DFT results

At the LDA level, a (10-12) slab of CdTi3N2 in P6_3/mmc shows a surface energy σ of 2.14 J/m^2.
According to r²SCAN, caesium hexafluorohafnate in P-3m1 has a calculated band gap of 8.27 eV.